formula & case & theory & mean formation energy per adsorbate (0.8 per nm², against CH4(g) and H2(g)) [eV] & mean formation energy per adsorbate (3.4 per nm², against CH4(g) and H2(g)) [eV] & mean formation energy per adsorbate (5.0 per nm², against CH4(g) and H2(g)) [eV] & mean formation energy per adsorbate (6.7 per nm², against CH4(g) and H2(g)) [eV] & mean formation energy per adsorbate (7.6 per nm², against CH4(g) and H2(g)) [eV] & mean formation energy per adsorbate (8.4 per nm², against CH4(g) and H2(g)) [eV] \\
\hline
an adlayer of CH3C on Ir(100) & 1.19 nm² cell & rev-vdW-DF2 & 0.60 & 0.61 & 0.70 & 0.75 & 0.91 & 1.05 \\